Mn1 Ni1 Zr8 in #12, superlattice period 2 + 2
functional: DFT-r2SCAN
remark: doubtful: the cells may differ in a second way, such as a distortion that only some of them made, so their differences needn't come from the stated change
average bond length from Ni to its 8 closest atoms: 2.812 Å